With vdW-DF-cx, we obtain for Ca2Sb (P4/nmm) (in the Y2Sb lattice) a calculated energy band gap of 0.00 eV.
With r²SCAN, we obtain for Cu2Pt (Fd-3m) a room-temperature resistivity of 4.9 μΩ-cm.
With r2SCAN+rVV10, we obtain for Sr4Mg2Sb3As (Cm) (remark: doubtful: it includes the strain energy of another functional's geometry) an excess enthalpy over a mechanical mixture of Cmc21 Sr2MgSb2 and Cmc21 Sr2MgAs2 of 5.221 meV/atom.
Calculations on GeSbS3 (R-3) (in the GeSbSe3 lattice) with rVV10 (remark: without LO-TO splitting) yield a highest optical phonon frequency at Γ of 344 1/cm.
Calculations on Cd5Ba (P6/mmm) with PBEsol yield a room-temperature resistivity of 22.9 μΩ-cm.
Calculations on CdGe2I6 (C2/m) with SCAN+rVV10 yield a cell volume per atom of 36.1 A^3/atom.
Calculations on PbBaTe2 (R3m) with LDA (remark: doubtful: it includes the strain energy of another functional's geometry) yield a ΔHf of -0.97 eV/atom.
With vdW-DF3-opt2, we obtain for Ti3NbC (Pm-3m) a cell volume per atom of 14.8 A^3/atom.